DFT-r2SCAN gives RuSb2O6 [P42/mnm] a magnetic Curie temperature of 14 K, a mean-field estimate of the ordering temperature of 18 K, a paramagnetic Curie temperature θp of 18 K and a magnon energy bandwidth of 76 meV.